trigonal InAl2N3 (P3m1), neutral vacant N site (site 3 of 6), supercell size: 48 atoms, reference: pure elements
functional: DFT (r2SCAN)
defect formation energy: 1.8 eV

NbMoSSe3 (P3m1), neutral Mo-on-Se antisite (site 3 of 3), 24-atom cell, from the pure elements
functional: DFT (PBEsol)
remark: doubtful: it includes the strain energy of another functional's geometry
defect formation energy: 3.6 eV